DFT results

We ran ωB97X-D3(BJ) on the gas-phase addition of SiH₄ to MoO₂F₂ to form MoH(O)(SiH₃O)F₂ and found that its Hirshfeld atomic charge on molybdenum in reactant 1 is 1.10 e, its length of the reacting Si–H bond in the second reactant is 1.48 Å, its Si-H Mayer BO (reacting bond, reactant 2) is 0.96 and its Hirshfeld charge on Si in the second reactant is 0.29 e.
We ran ωB97X-D3(BJ) on the gas-phase oxidative addition MoCp2 + Si2H6 → Mo(SiH3)2Cp2 and found that its Hirshfeld atomic charge on molybdenum in reactant 1 is 0.36 e, its length of the reacting Si–Si bond in the second reactant is 2.33 Å, its Si–Si Mayer BO (reacting bond of reactant 2) is 0.95 and its Hirshfeld charge q(Si) at the reaction centre of the second reactant is 0.2 e.
When the gas-phase addition of SiH₂Cl₂ to MoO₂Br₂ to form MoO(SiH₂ClO)Br₂Cl is calculated with ωB97X-D3(BJ), the Hirshfeld atomic charge on molybdenum in reactant 1 is 0.83 e, the length of the reacting Si–Cl bond in the second reactant is 2.04 Å, the Si-Cl Mayer BO (reacting bond, reactant 2) is 1.18 and the Hirshfeld charge on Si in the second reactant is 0.35 e.
When the gas-phase addition of SiH₂Cl₂ to MoO₂F₂ to form MoO(SiH₂ClO)ClF₂ is calculated with ωB97X-D3(BJ), the Hirshfeld atomic charge on molybdenum in reactant 1 is 1.10 e, the length of the reacting Si–Cl bond in the second reactant is 2.04 Å, the Si-Cl Mayer BO (reacting bond, reactant 2) is 1.18 and the Hirshfeld charge on Si in the second reactant is 0.35 e.
We ran ωB97X-D3(BJ) on the gas-phase addition of H₂ to MoO₂Cl₂ to form MoH(O)(OH)Cl₂ and found that its Hirshfeld atomic charge on molybdenum in reactant 1 is 0.89 e, its length of the reacting H–H bond in the second reactant is 0.76 Å and its H–H Mayer BO (reacting bond of reactant 2) is 1.00.
When the gas-phase reaction MoO2Br2 + SiH(OSiH3)3 → MoH(O)(OSi(OSiH3)3)Br2 (second reactant: a molecular model of a hydride; surface modeled: silica) is calculated with ωB97X-D3(BJ), the Hirshfeld atomic charge on molybdenum in reactant 1 is 0.83 e, the length of the reacting Si–H bond in the second reactant is 1.47 Å, the Si-H Mayer BO (reacting bond, reactant 2) is 0.97 and the Hirshfeld charge q(Si) at the reaction centre of the second reactant is 0.56 e.
We ran ωB97X-D3(BJ) on the bimolecular oxidative-addition reaction between MoBr₄(g) and NH₃(g) producing MoH(NH₂)Br₄(g) and found that its Hirshfeld atomic charge on molybdenum in reactant 1 is 0.49 e, its length of the reacting N–H bond in the second reactant is 1.01 Å, its N-H Mayer BO (reacting bond, reactant 2) is 1.00 and its Hirshfeld charge on N in the second reactant is -0.33 e.
When the gas-phase addition MoO2(acac)2 + SiH4 → MoH(O)(SiH3O)(acac)2 (acac: acetylacetonate) is calculated with ωB97X-D3(BJ), the Hirshfeld atomic charge on molybdenum in reactant 1 is 0.93 e, the length of the reacting Si–H bond in the second reactant is 1.48 Å, the Si-H Mayer BO (reacting bond, reactant 2) is 0.96 and the Hirshfeld charge on Si in the second reactant is 0.29 e.
When the bimolecular oxidative-addition reaction between MoI₄(g) and NH₃(g) producing MoH(NH₂)I₄(g) is calculated with ωB97X-D3(BJ), the Hirshfeld atomic charge on molybdenum in reactant 1 is 0.34 e, the length of the reacting N–H bond in the second reactant is 1.01 Å, the N-H Mayer BO (reacting bond, reactant 2) is 1.00 and the Hirshfeld charge on N in the second reactant is -0.33 e.
When the gas-phase oxidative addition MoCp(CO)(NO) + SiH2Cl2 → Mo(SiH2Cl)CpCl(CO)(NO) is calculated with ωB97X-V, the Hirshfeld atomic charge on molybdenum in reactant 1 is 0.43 e.
When the gas-phase addition of SiH₄ to MoOCl₄ to form MoH(SiH₃O)Cl₄ is calculated with ωB97X-D3(BJ), the Hirshfeld atomic charge on molybdenum in reactant 1 is 0.82 e, the length of the reacting Si–H bond in the second reactant is 1.48 Å, the Si-H Mayer BO (reacting bond, reactant 2) is 0.96 and the Hirshfeld charge on Si in the second reactant is 0.29 e.
When the gas-phase addition of SiH₄ to MoOCl₃ to form Mo(SiH₃)(OH)Cl₃ is calculated with ωB97X-D3(BJ), the Hirshfeld atomic charge on molybdenum in reactant 1 is 0.76 e, the length of the reacting H–Si bond in the second reactant is 1.48 Å and the H-Si Mayer BO (reacting bond, reactant 2) is 0.96.
When the gas-phase oxidative addition MoCp2 + SiH2Cl2 → Mo(SiH2Cl)Cp2Cl is calculated with ωB97X-D3(BJ), the Hirshfeld atomic charge on molybdenum in reactant 1 is 0.36 e, the length of the reacting Si–Cl bond in the second reactant is 2.04 Å, the Si-Cl Mayer BO (reacting bond, reactant 2) is 1.18 and the Hirshfeld charge on Si in the second reactant is 0.35 e.
When the gas-phase reaction MoO2Br2 + Si(NH2)4 → MoO(NHSi(NH2)3)(OH)Br2 (second reactant: a molecular model of an amino group; surface modeled: silicon nitride) is calculated with ωB97X-D3(BJ), the Hirshfeld atomic charge on molybdenum in reactant 1 is 0.83 e, the length of the reacting H–N bond in the second reactant is 1.01 Å and the H-N Mayer BO (reacting bond, reactant 2) is 0.95.
We ran ωB97X-V on the gas-phase oxidative addition MoCp(CO)(NO) + CH3CH2I → Mo(C2H5)CpI(CO)(NO) and found that its Hirshfeld atomic charge on molybdenum in reactant 1 is 0.43 e.
When the gas-phase addition of N₂H₄ to MoOF₄ to form Mo(NH₂NH)(OH)F₄ is calculated with ωB97X-D3(BJ), the Hirshfeld atomic charge on molybdenum in reactant 1 is 1.13 e, the length of the reacting H–N bond in the second reactant is 1.02 Å and the H-N Mayer BO (reacting bond, reactant 2) is 0.99.
When the gas-phase oxidative addition MoCl4 + Si2H6 → Mo(SiH3)2Cl4 is calculated with ωB97X-D3(BJ), the Hirshfeld atomic charge on molybdenum in reactant 1 is 0.61 e, the length of the reacting Si–Si bond in the second reactant is 2.33 Å, the Si–Si Mayer BO (reacting bond of reactant 2) is 0.95 and the Hirshfeld charge q(Si) at the reaction centre of the second reactant is 0.2 e.
When the gas-phase addition MoO2(acac)2 + H2 → Mo(acac)2(OH)2 (acac: acetylacetonate) is calculated with ωB97X-D3(BJ), the Hirshfeld atomic charge on molybdenum in reactant 1 is 0.93 e, the length of the reacting H–H bond in the second reactant is 0.76 Å and the H–H Mayer BO (reacting bond of reactant 2) is 1.00.
We ran ωB97X-D3(BJ) on the gas-phase reaction MoO2Br2 + B(OH)(OSiH3)2 → MoO(OB(OSiH3)2)(OH)Br2 (second reactant: a molecular model of boron's hydroxyl; surface modeled: silica) and found that its Hirshfeld atomic charge on molybdenum in reactant 1 is 0.83 e, its length of the reacting H–O bond in the second reactant is 0.96 Å and its H-O Mayer BO (reacting bond, reactant 2) is 0.91.
When the gas-phase reaction MoO2Br2 + Si(NH2)4 → MoO(OSi(NH2)3)(NH2)Br2 (second reactant: a molecular model of an amino group; surface modeled: silicon nitride) is calculated with ωB97X-D3(BJ), the Hirshfeld atomic charge on molybdenum in reactant 1 is 0.83 e, the length of the reacting Si–N bond in the second reactant is 1.72 Å, the Si-N Mayer BO (reacting bond, reactant 2) is 1.18 and the Hirshfeld charge on Si in the second reactant is 0.46 e.
We ran ωB97X-D3(BJ) on the gas-phase reaction MoOF4 + SiH3OH → Mo(OSiH3)(OH)F4 (second reactant: a molecular model of a lone silanol, in its smallest model; surface modeled: silica) and found that its Hirshfeld atomic charge on molybdenum in reactant 1 is 1.13 e, its length of the reacting H–O bond in the second reactant is 0.96 Å and its H-O Mayer BO (reacting bond, reactant 2) is 0.94.
We ran ωB97X-D3(BJ) on the gas-phase reaction MoOF4 + Si(NH2)(OSiH3)3 → Mo(OSi(OSiH3)3)(NH2)F4 (second reactant: a molecular model of an amino group on oxide; surface modeled: silicon oxynitride) and found that its Hirshfeld atomic charge on molybdenum in reactant 1 is 1.13 e, its length of the reacting Si–N bond in the second reactant is 1.70 Å, its Si-N Mayer BO (reacting bond, reactant 2) is 1.31 and its Hirshfeld charge q(Si) at the reaction centre of the second reactant is 0.58 e.